DFT results

compound, space group, functional, remark, formation energy from the elements [eV per atom]
PoSbBr, P3m1, PET-MAD-S 1.6+D3(BJ) (machine-learned potential), -, -0.44
FeRh4, R-3m, BEEF-vdW, doubtful: it includes the strain energy of another functional's geometry, 0.03
Au3LaO4, Pm-3n, DFT (PBEsol), -, -0.96
Cu2UP2O10, C2/m, DFT (r2SCAN), -, -2.23
CuAuO, Cmcm, DFT (PBEsol), -, -0.09
Ti2TaCa3O9, P-3m1, DFT (r2SCAN), -, -3.34
Pb3Sn2Si3, Amm2, SCAN+rVV10, -, 0.30
Ni3Pt4Cu, I4/mmm, r²SCAN+rVV10, -, -0.13
C12Cl8N4O2, C2/m, SevenNet-l3i5+D3(BJ) (machine-learned potential), -, -0.04
Cu3Nb2, I4/mmm, RPA@PBEsol, doubtful: it includes the strain energy of another functional's geometry, 0.14
GaInP2, Pmm2, OFR2, -, 0.13
ZnAg2GeS2Se2, Fmm2, hybrid DFT (HSE06), -, -0.43
MgSr, Pm-3m, MACE-MPA-0 (machine-learned potential), -, -0.05
Hg4Zn2S3Te3, P3m1, PET-OMat-S+D3(BJ) (machine-learned potential), -, -0.26
Al3Co3Ti2, P4mm, MACE-MPA-0 (machine-learned potential), -, -0.39
ScTeCl, Pmmn, optPBE-vdW, -, -1.73
Pb2ZnCa4, R-3m, DFT (PBEsol), -, -0.49
InBiSe2, C2/c, hybrid DFT (HSE06), doubtful: it includes the strain energy of another functional's geometry, -0.37
HfAg2Cs2Se4, C222, vdW-DF3-opt1, doubtful: it includes the strain energy of another functional's geometry, -1.02
Au2Pt7Cu5W2, I-42m, optB88-vdW, doubtful: it includes the strain energy of another functional's geometry, -0.06
InGaSSe, P63mc, MACE-MPA-0+D3(BJ) (machine-learned potential), -, -0.56
C10H12N2O8Se2, P-1, rVV10, -, -0.28
Nb5Se4, I4/m, DFT (r2SCAN), -, -0.80
PtMoNb2, P4/mmm, RPA@r²SCAN, -, -0.32
Na2PdBr6, R-3, rev-vdW-DF2, -, -1.08
C6H2F4, P2_1/c, PET-MAD-S 1.6+D3(BJ) (machine-learned potential), -, -0.69
Cu2LaMg, Fm-3m, PET-OMat-S (machine-learned potential), -, -0.16
K2CaMnV2O8, P-3m1, DFT (r2SCAN), -, -2.61
PbSrF6, R-3, hybrid DFT (HSE06), doubtful: it includes the strain energy of another functional's geometry, -2.74
Hg3Zn2Te5, Cm, hybrid DFT (HSE06), -, -0.40
Ca2N2Br, C2/c, hybrid DFT (HSE06), doubtful: it includes the strain energy of another functional's geometry, -1.11
Au2SnH8, P-1, rev-vdW-DF2, -, 0.35